First-principles data

r²SCAN run on InGaZnO₄ in a low-density amorphous state at 4.75 g/cm³, O atom (bonded to 2 In and 1 Ga; to 3 In and 1 Ga without the defect; 2.69 Å from the defect) at an O vacancy holding two H (charge 0; as two H on metals; the missing O was bonded to 2 In and 1 Ga; nearest metals Ga at 1.9 Å, In at 2.3 Å, In at 2.3 Å, In at 3.5 Å and Zn at 4.0 Å) (remark: not checked against measurements; a learned potential made the glass; with the core hole its sign may differ) finished: initial-state O 1s binding-energy shift (relative to its element's mean in the defect-free film) = -0.65 eV, initial-state O 1s binding-energy shift (relative to the same atom without the defect) = -0.19 eV